{"compound": "Pd4AlGa3", "space_group": "No. 229", "method": "MACE-MPA-0 (machine-learned potential)", "bulk modulus [GPa]": 133}
{"compound": "Sr2IrGaN", "space_group": "No. 123", "method": "SevenNet-l3i5 (machine-learned potential)", "bulk modulus [GPa]": 65}
{"compound": "InAlS2", "space_group": "No. 62", "method": "PBEsol", "bulk modulus [GPa]": 23}
{"compound": "PdS2F", "space_group": "No. 20", "method": "PBEsol", "bulk modulus [GPa]": 85}
{"compound": "SrPdIn", "space_group": "No. 187", "method": "SevenNet-l3i5 (machine-learned potential)", "remark": "doubtful: it relaxed to a cell whose proportions differ from the given one's by over 8%", "bulk modulus [GPa]": 43}
{"compound": "rubidium iodide", "space_group": "No. 194", "method": "r2SCAN", "bulk modulus [GPa]": 11, "experimental value": "RbI (rocksalt, Fm-3m): bulk modulus 10.5 GPa (298 K, isothermal, from compiled compressibilities)"}
{"compound": "RbScO2", "space_group": "No. 129", "method": "PET-OMAD-S (machine-learned potential)", "bulk modulus [GPa]": 61}
{"compound": "Sn3GeSi2", "space_group": "Imm2", "method": "PET-OMAD-S (machine-learned potential)", "bulk modulus [GPa]": 55}
{"compound": "NaYSSe", "space_group": "R3m", "method": "PBEsol", "bulk modulus [GPa]": 45}
{"compound": "Nb3Mo3RuCu", "space_group": "No. 25", "method": "PBEsol", "bulk modulus [GPa]": 235}
{"compound": "GaAlBP3", "space_group": "No. 156", "method": "PBEsol", "bulk modulus [GPa]": 99}
{"compound": "Au6As2O6SeS", "space_group": "No. 146", "method": "MACE-MPA-0 (machine-learned potential)", "bulk modulus [GPa]": 27}